When the reaction [C5H7O2]* + Ru(PhEt)(Et-chd) → [C5H7O2]Ru(PhEt)* + Et-chd (Ru(PhEt)(Et-chd) = (1-ethyl-1,4-cyclohexadiene)(ethylbenzene)ruthenium) at a full inhibitor layer of acetylacetone (enol) (bound by Hacac → C5H7O2* + ½ H2; 2.7 per nm²) on clean copper (111) surface (surface cell area 1.48 nm², p = 10 Pa) is calculated with transition-state theory on optB88-vdW//r²SCAN+rVV10 (remark: not checked against measurements; from a constrained structure, not a true saddle; the true top may be higher; with estimated vibrations), the log10 of the net turnover frequency in s⁻¹ at 150 °C, neglecting competing reactions is -7.2, the log10 of the net turnover frequency in s⁻¹ at 250 °C, neglecting competing reactions is -5.7 and the log10 of the net turnover frequency in s⁻¹ at 350 °C, neglecting competing reactions is -4.7.
When the reaction N-H* + Rh(acac)3 → N-Rh(acac)2* + Hacac (Rh(acac)3 = tris(acetylacetonato)rhodium) on amorphous Si₃N₄, surface groups: 4.3 NH₂/nm² + 4.3 NH/nm² (2.33 nm² surface unit cell) is calculated with ωB97M-V//r²SCAN+rVV10 (remark: r2SCAN+rVV10 missed its lab check on barriers; a lower path may exist; its edge-sharing tetrahedra may be unusually reactive; one patch of a glass that a learned potential made; the slab has a lower form), the activation barrier from the adsorbed state is 1.64 eV and the apparent activation energy relative to the separated reactants is 0.46 eV.
We ran transition-state theory on optB88-vdW//r²SCAN+rVV10 on the reaction O-H* + HfCpCl3 → O-HfCl3* + CpH (HfCpCl3 = trichloro(cyclopentadienyl)hafnium) at a full inhibitor layer of acetylacetone (enol) (bound by Hacac + OH* → C5H7O2* + H2O; 3.3 per nm²), less one molecule per cell, on a-HfO₂ (6.7 OH/nm²) (surface cell area 1.19 nm², p = 10 Pa) (remark: not checked against measurements; one patch of a glass that a learned potential made; with estimated vibrations) and found that its log10 of the net turnover frequency in s⁻¹ at 150 °C, neglecting competing reactions is -9.8, its log10 of the net turnover frequency in s⁻¹ at 250 °C, neglecting competing reactions is -8.3 and its log10 of the net turnover frequency in s⁻¹ at 350 °C, neglecting competing reactions is -7.3.
We ran transition-state theory on r²SCAN+rVV10 on the reaction [C8H17O3P]H* + HfCp(NMe2)3 → [C8H17O3P]Hf(C5H5)(NMe2)2* + HNMe2 (HfCp(NMe2)3 = (cyclopentadienyl)tris(dimethylamido)hafnium) at a full inhibitor layer of octylphosphonic acid (bound by OctPO3H2 + OH* → PC8H18O3* + H2O; 4.1 per nm²) on amorphous SiO2 with 4.1 OH per nm² (1.45 nm² cell, gas at 10 Pa) (remark: not checked against measurements; from a constrained structure, not a true saddle; one patch of a glass that a learned potential made; the slab has a lower form; with estimated vibrations) and found that its activation energy of the reaction from the adsorbed state, from the local Arrhenius slope at 250 °C is 4.56 eV, its log10 of the rate constant from the adsorbed state in s⁻¹ at 250 °C is -33.7 and its decadic logarithm of the reaction probability per incident molecule at 250 °C is -47.3.
When H2 adsorbed on a full inhibitor layer of trimethoxy(propyl)silane (bound by Si(nPr)(OMe)3 + H* → SiC5H13O2* + CH4O; 1.8 per nm²) on TiN(111) terminated by a full O overlayer where the next N plane would sit, with one H per three O (1.62 nm² surface unit cell) is calculated with transition-state theory on optB88-vdW//r²SCAN+rVV10 (remark: r2SCAN+rVV10 missed its lab check on layers' densities and losses), the Arrhenius E_des for intact molecular desorption at 250 °C is 0.06 eV, the decadic logarithm of the molecular desorption rate constant in s⁻¹ at 150 °C is 12.3, the decadic logarithm of the molecular desorption rate constant in s⁻¹ at 250 °C is 12.4, the decadic logarithm of the molecular desorption rate constant in s⁻¹ at 350 °C is 12.5 and the decadic logarithm of the molecular desorption rate constant in s⁻¹ at 450 °C is 12.5.
We ran r²SCAN+rVV10 on the reaction Ge-H* + MoOCl4 → Ge-Cl* + MoHOCl3 on Si0.5Ge0.5(100), with OH on each dimer's Si and H on its Ge, on alternate sides of the row (1.22 nm² cell) (remark: this method missed its lab check on barriers; an electron probably moves on adsorption; one random arrangement of the alloy) and found that its activation barrier from the adsorbed state is 1.13 eV.
When the reaction O-H* + Ru(EtCp)2 → O-Ru(EtCp)* + EtCpH (Ru(EtCp)2 = bis(ethylcyclopentadienyl)ruthenium) at a full inhibitor layer of butylphosphonic acid (bound by BuPO3H2 + OH* → PC4H10O3* + H2O; 3.8 per nm²), less one molecule per cell, on model ruthenium native oxide, disordered RuO₂ on Ru(0001), OH density 3.8 per nm² (surface cell area 1.57 nm², p = 10 Pa) is calculated with transition-state theory on rev-vdW-DF2//r²SCAN+rVV10 (remark: not checked against measurements; from a constrained structure, not a true saddle; its electronic state is in doubt; one patch of a glass that a learned potential made; the reference layer relaxed to a lower form; with estimated vibrations), the log10 of the rate constant from the adsorbed state in s⁻¹ at 250 °C is -38.8.
We ran RPBE//r²SCAN+rVV10 on the reaction C9H22NO3Si* → C9H21NO3Si + H* at a full inhibitor layer of (3-aminopropyl)triethoxysilane (bound by APTES → SiC9H22NO3* + ½ H2; 1.3 per nm²) on clean ruthenium (0001) surface (1.57 nm² surface unit cell) (remark: r2SCAN+rVV10 missed its lab check on layers' densities and losses) and found that its activation barrier is 0.59 eV, its ΔE_rxn to the adsorbed products is -0.19 eV, its ΔE_rxn (separated products) is -0.62 eV and its energy of desorption of the volatile product is -0.43 eV.
When H2 adsorbed on amorphous MoO3 with 4.1 OH per nm² (a model of molybdenum's native oxide), carrying the product of O-H* + Ru(C6H6)(chd) → O-Ru(C6H6)(chd·H)* (1.46 nm² surface unit cell) is calculated with r²SCAN+rVV10 (remark: one patch of a glass that a learned potential made; the precursor's own reaction is doubtful), the adsorption-induced dipole moment per cell, positive if its positive end points away from the surface is -0.01 e Å, the ΔE_ZPE of adsorption is 0.08 eV and the adsorption entropy from harmonic vibrational frequencies at 250 °C and 1 bar is -88 J/(mol K).
When the reaction SiMe2(NMe2)2 → SiMe2(NMe2)* + NMe2* (SiMe2(NMe2)2 = bis(dimethylamino)dimethylsilane) on distorted bare cubic TaN(100) surface (surface cell area 1.54 nm², p = 10 Pa) is calculated with transition-state theory on r²SCAN+rVV10 (remark: this method missed its lab check on sticking probabilities; a structure isn't fully relaxed; the ideal slab's distortion is peculiar to this cell), the activation energy of the reaction from the adsorbed state, from the local Arrhenius slope at 250 °C is 0.07 eV, the log₁₀ of the Arrhenius prefactor for the surface reaction starting from the adsorbed state, in s⁻¹, at 250 °C is 13.3, the log10 of the rate constant from the adsorbed state in s⁻¹ at 250 °C is 12.6, the lg(k_rev/s⁻¹), T = 250 °C is 11.4 and the log10 of the forward rate per site in s⁻¹ at 250 °C, ignoring the reverse reaction is 4.3.
We ran optB88-vdW//r²SCAN+rVV10 on bis(cyclopentadienyl)ruthenium adsorbed on 0.50 ML O/Mo(110) in the (2×1) phase (3-fold hollow sites) (1.12 nm² surface unit cell) (remark: not checked against measurements) and found that its E_ads of the molecule (negative = bound) is -0.81 eV.
We ran r²SCAN+rVV10 on the reaction [C6H6N]* + Hf(MeCp)2Me(OMe) → Me* + [C6H6N]Hf(MeCp)2(OMe)* (Hf(MeCp)2Me(OMe) = methoxo(methyl)bis(methylcyclopentadienyl)hafnium) at a full inhibitor layer of aniline (bound by aniline → C6H6N* + ½ H2; 2.7 per nm²) on clean tungsten (110) surface (1.48 nm² surface unit cell) (remark: an unconfirmed saddle) and found that its reacting Hf–N bond distance at the saddle point is 5.17 Å, its reacting Hf–C bond distance at the saddle point is 3.09 Å, its reacting C–W bond distance at the saddle point is 3.57 Å and its reacting N–W bond distance at the saddle point is 2.41 Å.